Computed values

(110) TlCuZrSe3 surface (Cmcm, orthorhombic), slab thickness = 7.4 Å; MACE-MPA-0 (machine-learned potential); surface energy 0.31 J/m^2